Calculated properties

Q: What does harmonic transition-state theory on rev-vdW-DF2 give for SiH$_{2}$F$_{2}$* dissociation to SiHF$_{2}$* + H* on the Ti$_{5}$Si$_{3}$(0001) surface exposing both Si and Ti (remark: this method missed its lab check on barriers; the program warned about an electronic state)?
A: The log10(k$_{f}$/s⁻¹) at 200 °C is 5.6, the log10(k$_{f}$/s⁻¹) at 300 °C is 7.0, the log10(k$_{f}$/s⁻¹) at 400 °C is 8.0, the log10(k$_{rev}$/s⁻¹) at 300 °C, per site at unit coverages is -1.1 and the log10 of the reaction probability per incident gas molecule at 300 °C is 0.0.

Q: What does DFT-HSE06 give for In on Sn's site in rutile SnO2 (P42/mnm) (net spin 1 μB at charge 0 and 0 μB at charge -1) (remark: such values missed their lab check)?
A: The effective phonon energy ħΩ in charge state 0, along the 0/-1 configuration coordinate is 25 meV, the E(q = -1, R$_{eq}$ of q = 0) − E(q = -1, R$_{eq}$ of q = -1) is 1.26 eV, the Huang–Rhys factor in charge state -1, starting from the geometry of charge state 0 is 37, the effective phonon energy ħΩ in charge state -1, along the 0/-1 configuration coordinate is 30 meV and the spectral width of the emission at T = 0 K (e⁻ capture, initial q = 0) is 0.52 eV.

Q: What does HSE06 on r2SCAN geometries give for an In atom (bonded to 6 O; 3.60 Å from the defect) at interstitial H (charge -1; as H on metal; nearest metals In at 1.7 Å, Ga at 2.5 Å, Ga at 3.1 Å, Ga at 3.1 Å and In at 3.2 Å) in amorphous 1:2:1 indium-gallium-zinc oxide (remark: such values missed their lab check, which had only other elements; a learned potential made the glass; usually not the lowest form at this charge)?
A: The ¹¹⁵In nuclear quadrupole coupling constant (C_Q) is 256 MHz.

Q: What does RPBE//rev-vdW-DF2 give for the reaction CoCp(CO)2* → Co(cyclo[CCHCHCHCH])(CO)2* + H* on Co/Si-terminated CoSi(100) precovered with 6.4 Cl per nm² (1.56 nm² cell) (remark: the surface itself rearranges; the layer rearranges into a higher form than its reference, and a lower one may exist; the reactant is unbound in this method, so this means little)?
A: The forward barrier E$_{a}$,fwd, referenced to the adsorbed reactant is 1.02 eV.

Task: estimate the HSE06 (partly with r2SCAN force constants) + T-matrix and Boltzmann transport result for the Cu$_\text{i}$ defect in diamond cubic elemental silicon (neutral, 1 unpaired electron, 1e20 defects/cm³) (remark: the same calculation in r2SCAN missed its lab check; leaves out scattering by the defect's spin or reorientation).
Answer: average phonon-defect relaxation rate 1/τ at 1 THz, force-constant change only 0.033 ns⁻¹, average phonon-defect relaxation rate 1/τ at 1.5 THz, force-constant change only 0.18 ns⁻¹, average phonon-defect relaxation rate 1/τ at 2 THz, force-constant change only 0.71 ns⁻¹, average phonon-defect relaxation rate 1/τ at 3 THz, force-constant change only 16 ns⁻¹, average phonon-defect relaxation rate 1/τ at 4 THz, force-constant change only 59 ns⁻¹ and average phonon-defect relaxation rate 1/τ at 6 THz, force-constant change only 19 ns⁻¹

Task: estimate the DFT-HSE06 result for the Be$_\text{C}$ defect in cubic diamond (carbon) (charge 0, spin 1, about Cs symmetry, nucleus: C with 3 C at 1.49 to 1.52 Å and 1 Be at 1.64 Å, 2.74 Å from the atom with the most spin).
Answer: isotropic ¹³C hyperfine coupling constant 18.6 MHz, dipolar ¹³C hyperfine coupling constant T (A∥ = a$_{iso}$ + 2T) 9.76 MHz, integrated spin magnetization in the atom's Voronoi volume 0.154 electrons, s-projected spin magnetization within the atom's PAW sphere 0.008 electrons and p-orbital spin population in the atom's PAW sphere 0.106 electrons

Q: What does DFT-r2SCAN give for a Ga atom (neighbours O at 1.81, 1.82, 1.84 and 1.91 Å; nearest metal In at 2.98 Å) in amorphous 3:2:1 indium-gallium-zinc oxide (defect-free, quenched sample 8) (remark: not checked against measurements; a learned potential made the glass)?
A: The initial-state ΔBE(Ga 1s) vs. the Ga mean in the defect-free film is -0.04 eV.

Q: What does harmonic transition-state theory on RPBE//rev-vdW-DF2 give for the reaction Ni(dmap)2* → Ni(dmap)* + dmap* on Ni/Si-terminated NiSi(111) precovered with 2.6 Si per nm² (1.54 nm² cell, dmap: 1-dimethylamino-2-propoxide) (remark: the path may rise further; only an estimate, as no saddle converged; may be too fast, as any rise to the separated fragments isn't counted)?
A: The log10(k$_{f}$/s⁻¹) at 200 °C is 6.7, the log10(k$_{f}$/s⁻¹) at 300 °C is 7.6, the log10(k$_{f}$/s⁻¹) at 400 °C is 8.3 and the log10 of the reaction probability per incident gas molecule at 300 °C is -8.6.

Task: estimate the r2SCAN+rVV10 result for the band of the Al-O stretch of OH bonded to two Al (mixed with the symmetric Mo-F stretch of F bonded to Mo; 3 modes per cell) at the reacting site after the step O-H* + MoF6 → O-MoF5* + HF on hydroxylated α-Al2O3(0001), with 15.3 bridging OH per nm² (1.4 nm² cell) (remark: not checked against measurements; the product may have lower forms; less sure, as it couples to atoms that were held).
Answer: infrared intensity per cell for polarization perpendicular to the surface 62 km/mol

Task: estimate the HSE06 on r2SCAN geometries result for an O atom (bonded to 1 In, 1 Ga and 2 Zn at 1.90 to 2.12 Å) in amorphous In-Ga-Zn oxide (In:Ga:Zn = 2:1:2) (defect-free, quenched sample 6) (remark: such values missed their lab check; a learned potential made the glass).
Answer: ¹⁷O C_Q 2.27 MHz

Q: What does LAK on r2SCAN geometries give for Si3Ge (P-4m2) with Bi on 1.56% of the Ge sites (1.9×10²⁰ cm⁻³) (ordered alloy, periodic array of neutral dopants, at the undoped r2SCAN lattice, no spin-orbit coupling) (remark: the same calculation in HSE06 missed its lab check; the sampled k-points may miss some valleys)?
A: The optical mass of the pristine host at the same free-electron density with compensating jellium is 0.444 m₀ and the intraband plasma frequency of the pure host at equal electron doping with a homogeneous neutralizing background is 0.765 eV.

Q: What does RPBE give for N diffusing along the (10$\bar{1}$2)[1$\bar{2}$10] STGB of hcp Ru (remark: the same calculation in r2SCAN missed its lab check)?
A: The relative energy of substitutional N, referenced to the most stable N state there is 1.22 eV and the E(N_i) − E(most stable N state there) is 0.00 eV.